{"compound": "tetragonal RbLaCu2F8 (rubidium lanthanum copper fluoride)", "space_group": "I422, #97", "method": "r²SCAN shifted to the HSE06 gap", "n(E ⊥ c) at 589 nm": 1.49, "nc(589 nm)": 1.51}